Simulation summary

[HSE06-D3//r2SCAN+rVV10] adsorbed HfCl4 on clean InAs(110), adsorbed as the whole molecule, 0.64 per square nanometre (remark: the same calculation in r2SCAN+rVV10 missed its lab check): adsorption energy (negative if bound) = -1.54 eV
[RPA@PBEsol//r2SCAN+rVV10] HNMe2 adsorbed on fluorinated monoclinic HfO2(-111), with 18.3 F per nm², adsorbed as the whole molecule, 0.76 per square nanometre (remark: not checked against measurements; the surface is metastable, as it has a lower form; a bond of the surface opens): adsorption energy (negative if bound) = -1.37 eV
[HSE06-D3//r2SCAN+rVV10] Zr(NMe2)4 adsorbed on a free monolayer of MoS2, adsorbed as the whole molecule, 0.72 per square nanometre (remark: not checked against measurements): adsorption energy (negative if bound) = -1.18 eV
[rev-vdW-DF2] HMe-amd adsorbed on Al-terminated RuAl(100), HMe-amd: N,N'-dimethylacetamidine (remark: this method missed its lab check): adsorption energy (negative if bound) = -1.97 eV, formation energy (against CH4(g), NH3(g) and H2(g)) = 2.58 eV
[rev-vdW-DF2] CoCp(CO)2 adsorbed on Ir(111), with a quarter layer of O in fcc hollows (2×2), adsorbed as the whole molecule, 0.98 per square nanometre (remark: not checked against measurements; partly dissociated, with a bond stretched by over 18%; at best metastable, as a reacted form is lower in r2SCAN+rVV10; a bond of the surface opens): adsorption energy (negative if bound) = -2.03 eV
[HSE06-D3//r2SCAN+rVV10] SrO-terminated tetragonal SrTiO3(001), hydroxylated with 3.3 two-Sr-bridging OH and 3.3 lattice OH per nm², with SiCl4 adsorbed, adsorbed as the whole molecule, 0.83 per square nanometre (remark: not checked against measurements; the real surface's reconstruction is left out; the surface is metastable, as it has a lower form; at best metastable, as a reacted form is lower in r2SCAN+rVV10; a bond of the surface opens): adsorption energy (negative if bound) = -3.17 eV
[rev-vdW-DF2] BH3 on Cl/Mo(110) at an Cl precoverage of 5.3 atoms/nm², slab area 1.12 × 10⁻¹⁴ cm² per cell (remark: this method missed its lab check on clean surfaces): adsorption energy (negative if bound) = -2.37 eV, change in adsorption energy from the clean surface (positive if weaker) = 0.60 eV
[rev-vdW-DF2//r2SCAN+rVV10] O2 adsorbed on fluorinated α-Al2O3(0001), with 15.3 bridging F per nm², coverage 0.73 per nm², intact (remark: not checked against measurements): adsorption energy (negative if bound) = -0.08 eV
[RPBE//rev-vdW-DF2] Si2H6 on the Si-terminated (10-12) surface of TaSi2 (remark: the same calculation in rev-vdW-DF2 missed its lab check; an adsorbate has partly split): adsorption energy (negative if bound) = -0.44 eV, formation energy (against SiH4(g) and H2(g)) = -0.32 eV
[r2SCAN+rVV10//rev-vdW-DF2] Ru(C6H6)(chd) adsorbed on Ru(0001) precovered with 3.8 NH per nm², 1.59 nm² cell, chd: 1,3-cyclohexadiene (remark: the same calculation in rev-vdW-DF2 missed its lab check on clean surfaces): adsorption energy (negative if bound) = -1.49 eV, change in adsorption energy from the clean surface (positive if weaker) = 0.66 eV
[rev-vdW-DF2//r2SCAN+rVV10] MoF6 adsorbed on hydroxylated rutile SnO2(110), with 4.7 terminal OH and 4.7 bridging OH per nm², coverage 0.78 per nm², intact (remark: not checked against measurements; depends on the slab's thickness): adsorption energy (negative if bound) = -0.20 eV
[ωB97M-V//r2SCAN+rVV10] monatomic O adsorbed on the NH2- and H-covered (10-10) face of GaN (one NH2 on every outermost Ga, one H on every outermost N), coverage of 1.01 × 10¹⁴ cm⁻² (remark: not checked against measurements; at best metastable, as a reacted form is lower in r2SCAN+rVV10): adsorption energy (negative if bound) = -2.65 eV, adsorption energy (against half a free O2 molecule) = 0.02 eV
[r2SCAN+rVV10] Hf(OiPr)4 adsorbed on Si(100)-(2×1), with one Cl on each dimer atom, adsorbed as the whole molecule, 0.42 per square nanometre (remark: not checked against measurements; counts from the monomer, though the vapour can be largely dimers): adsorption energy (negative if bound) = -0.82 eV
[RPBE-D3//r2SCAN+rVV10] BuOH adsorbed on bare Cu2O(111), adsorbed as the whole molecule, 0.81 per square nanometre: adsorption energy (negative if bound) = -1.47 eV
[rev-vdW-DF2] Al(N(CH3)2)Cl2 on the Al/Co-terminated CoAl(110) surface (remark: this method missed its lab check; some starts fell apart, so it may be short-lived): adsorption energy (negative if bound) = -2.32 eV, formation energy (against Al(s), CH4(g), NH3(g), HCl(g) and H2(g)) = -2.86 eV
[rev-vdW-DF2] C2H2 adsorbed on the Rh(111) surface precovered with 3.0 × 10^14 CHC/cm², slab area 1.01 × 10⁻¹⁴ cm² per cell (remark: this method missed its lab check on clean surfaces): adsorption energy (negative if bound) = -2.66 eV, change in adsorption energy from the clean surface (positive if weaker) = 0.20 eV
[rev-vdW-DF2] Si(OEt)4 adsorbed on TiN(111), with a full layer of O in the places of the next N, adsorbed as the whole molecule, 0.68 per square nanometre (remark: not checked against measurements; an idealized termination; a bond of the surface opens): adsorption energy (negative if bound) = -1.54 eV
[r2SCAN+rVV10] CO2 adsorbate on hexagonal La2O3(0001) bearing 10.0 OH per nm² from hydroxylation, adsorbed as the whole molecule, 0.83 per square nanometre (remark: not checked against measurements; one of several forms of this termination; the surface is metastable, as it has a lower form; a bond of the surface opens): adsorption energy (negative if bound) = -1.53 eV
[RPBE-D3//r2SCAN+rVV10] C2H6 adsorbed on Si0.5Ge0.5(100)-(2×1), with one Cl on each dimer atom, coverage 0.82 per nm², intact (remark: not checked against measurements; one random arrangement of the alloy): adsorption energy (negative if bound) = -0.16 eV
[CCSD(T)-corrected RPA+rSE//r2SCAN+rVV10] pyridine adsorbed on amorphous SiO2 with 4.1 Si-CH3 per nm², coverage 0.69 per nm², intact (remark: not checked against measurements; one small patch, and a learned potential made the glass): adsorption energy (negative if bound) = -0.54 eV
[RPBE-D3//r2SCAN+rVV10] SiF4/fluorinated rutile-TiO2(110) (F_t 5.2 nm⁻², F_br 5.2 nm⁻²), adsorbed as the whole molecule, 0.87 per square nanometre (remark: not checked against measurements; depends on the slab's thickness; the surface is metastable, as it has a lower form): adsorption energy (negative if bound) = -0.21 eV
[r2SCAN+rVV10] SiH2I2 adsorbed on β-Si3N4(0001) with 6.0 F and 6.0 NH per nm², coverage 0.67 per nm², intact (remark: not checked against measurements): adsorption energy (negative if bound) = -0.48 eV
[HSE06-D3//r2SCAN+rVV10] AlMe2Cl adsorbed on GaAs(110), with one OH on each top Ga and one H on each top As, adsorbed as the whole molecule, 0.74 per square nanometre (remark: not checked against measurements; counts from the monomer, though the vapour can be largely dimers; the surface is metastable, as it has a lower form; at best metastable, as a reacted form is lower in r2SCAN+rVV10): adsorption energy (negative if bound) = -2.00 eV
[vdW-DF2] C2H4 adsorbed on the clean Cu(111) surface, adsorbed as the whole molecule, 1.14 per square nanometre (remark: the same calculation in r2SCAN+rVV10 missed its lab check): adsorption energy (negative if bound) = -0.22 eV